Simulation summary

Formula	Symmetry	Case	Method	Remark	Result	measured
Janus PtSSe	P3m1	sheet, 4 layers	PBE+D3(BJ)	doubtful	work function Φ 5.61 eV	-
Ag2PdO2	Immm	-	r2SCAN	-	calculated widest DOS gap near the Fermi level EF 0.243 eV; calculated occupied-unoccupied gap 0.243 eV	-
Cu3In2AlO6	C2/m	neutral In vacancy (VIn), 36 atoms per supercell	r2SCAN	-	total spin magnetic moment of the cell 3 Bohr magnetons; largest atomic spin magnetic moment 0.292 Bohr magnetons	-
Ga4AlAs5	Imm2	(100) surface, 4.0 Å film	r2SCAN+D3(BJ)	-	ionization energy 5.57 eV	-
TaNbN2 (10-10) surface	P-3m1	5.1 Å slab	PBE	-	N(E) within ~0.2 eV of EF 0.630 states/eV per atom	-
zinc-blende TiC	F-43m	(110) surface, 8.3 Å film	r2SCAN	doubtful: it includes the strain energy of another functional's geometry	γ_surf 2.10 J m-2	TiC (Fm-3m): mean surface energy = 1.19 J/m² (polycrystal)
C40 VSi2	P6422	(0001) surface, 6.3 Å film	PBEsol	-	N(E) within ~0.2 eV of EF 0.806 states/eV per atom; spin polarization P close to the Fermi level -6.78 %; largest atomic spin magnetic moment 0.809 Bohr magnetons	-
Cd2SeTe (11-20) surface	P3m1	4.5 Å slab	PBEsol	doubtful: it includes the strain energy of another functional's geometry	γ_surf 0.22 J m-2	-
C54 TiGe2	Fddd	(010) surface, 10.7 Å film	PBE	-	N(E) within ~0.2 eV of EF 0.518 states/eV per atom	-
rhombohedral CsGeCl3	R3m	-	r2SCAN	-	atomic volume 32.1 Å3/atom	-
Al4As3Sb	R3m	P at the As position (PAs) (site 2 of 3), 1-in-12 replacement	PBE	-	calculated widest DOS gap near the Fermi level EF 0.603 eV; calculated occupied-unoccupied gap 0.603 eV	-
Ga4P2AsSb	R3m	-	HSEsol	-	calculated direct band gap 0.424 eV	-
Zr2S3Se	P-3m1	-	PBE0@PBE	-	calculated widest DOS gap near the Fermi level EF 1.928 eV; calculated occupied-unoccupied gap 1.928 eV	-
6R-CaSi2	R-3m	neutral Si interstitial, 24-atom cell, Ca-rich	r2SCAN	-	formation enthalpy 3.21 eV	-
chromium nitride (11-20) surface	P-6m2	8.0 Å slab	SevenNet-0 (machine-learned potential)	-	γ_surf 1.40 J m-2	-
Ge5SiAsP5	Cm	-	PBE+D3(BJ)	-	hole effective mass (harmonic mean over directions) 0.272 m_e; Hill shear modulus 35.48 GPa; Hill Young's modulus EH 83.35 GPa; Voigt-Reuss-Hill Poisson ratio ν_VRH 0.174	-